Calculated properties

Li₂AgInCl₆ [R3, no. 146]; rSCAN; computed band gap 2.71 eV
Ta8Co3Si [P422]; DFT-HSE06; computed band gap 0.00 eV
SrMgZrPt2 [I-4m2]; DFT-HSE06; computed band gap 0.00 eV
BaPtZnGe$_{2}$ (barium platinum zinc germanide) [No. 119]; HSE03+SOC; computed band gap 0.00 eV
Hf$_{2}$GeN$_{4}$ [No. 122], -1.2% uniaxial strain along [001]; DD-RSH-CAM; computed band gap 3.09 eV
Cd$_{3}$ZnS$_{4}$ (cadmium zinc sulfide) [No. 115]; GW (G0W0 from PBEsol); computed band gap 2.04 eV
ScLi$_{2}$Sb (scandium lithium antimonide) [No. 123], on the lattice of ScAg2Sb; DFT-HSE06; computed band gap 0.00 eV
Mg$_{2}$SeS [No. 129], 4 + 4 superlattice; DFT-HSE06; computed band gap 3.02 eV
Lu-Pd-Au compound LuPd$_{2}$Au [No. 12]; DFT-PBEsol; computed band gap 0.00 eV
MnGaGe (manganese gallium germanide) [No. 69]; HSE12s; computed band gap 0.00 eV
Li$_{2}$AuCoO$_{4}$ (lithium gold cobalt oxide) [No. 6]; DFT-HSE06; computed band gap 3.31 eV
Ca$_{2}$VN$_{3}$ (calcium vanadium nitride) [No. 15], on the lattice of Ca2NbN3; r²SCAN+D3(BJ)-ATM; computed band gap 0.77 eV
In$_{2}$S$_{2}$Se [No. 71], on the lattice of Sc2S2Se; DFT-HSE06; computed band gap 1.15 eV
MgLa2Y [P4mm]; OFR2; computed band gap 0.00 eV
CaMoSe₄ [I4₁/a], using the SrMoSe₄ cell parameters; MN12-SX; computed band gap 1.00 eV
lithium hexafluoroplumbate(IV) [No. 162]; revTPSS; computed band gap 3.15 eV
aluminium tantalate [No. 216]; DFT (LDA); computed band gap 4.89 eV
Ba2AuBi [Fm-3m], on the lattice of Ba2AuSb; DFT (LDA); computed band gap 0.30 eV
Ir-Co-Al compound IrCoAl$_{2}$ [No. 225], on the lattice of IrRhAl2; DFT (LDA); computed band gap 0.00 eV
Ga$_{3}$Al$_{3}$N$_{4}$As$_{2}$ [No. 156]; DFT-r2SCAN; computed band gap 0.00 eV
CaSc2Rh3 [P4/mmm], on the lattice of CaSc2Pt3; DFT-PBEsol; computed band gap 0.00 eV
ZrTi$_{3}$S$_{8}$ (zirconium titanium sulfide) [No. 166]; GFN1-xTB (tight binding); computed band gap 0.26 eV
YAgTe$_{2}$ (yttrium silver telluride) [No. 164]; DFT (LDA) (remark: doubtful: the gap is so narrow that the bands may be crossed or inverted); computed band gap 0.14 eV
Ga$_{3}$AlPSb$_{3}$ [No. 8]; DFT-r2SCAN; computed band gap 0.34 eV
Cd$_{4}$SnSiO$_{8}$ [No. 82], on the lattice of Zn4SnSiO8; DFT-HSE06; computed band gap 2.37 eV
HfNb$_{3}$CN$_{3}$ [No. 38]; DFT-r2SCAN; computed band gap 0.00 eV
Cd$_{2}$AlBiO$_{6}$ (cadmium aluminum bismuth oxide) [No. 146]; DFT-HSE06; computed band gap 2.32 eV
MnIrPtAu [Pmmm], on the lattice of TiIrPtAu; DFT-HSE06; computed band gap 0.00 eV
Ti-Mo-Cu compound Ti$_{4}$MoCu$_{3}$ [No. 123]; HSE12s; computed band gap 0.00 eV
Sc-Co-Ni-Zn compound Sc$_{6}$CoNi$_{3}$Zn$_{2}$ [No. 107], +1.6% biaxial strain in the (001) plane; DFT-HSE06; computed band gap 0.00 eV
Mg-La-Y compound MgLaY [No. 107], +2.25% shear strain between [110] and [001]; DFT (LDA); computed band gap 0.00 eV
MgZn$_{5}$Te$_{6}$ (magnesium zinc telluride) [No. 25]; PBEsol+D3; computed band gap 1.27 eV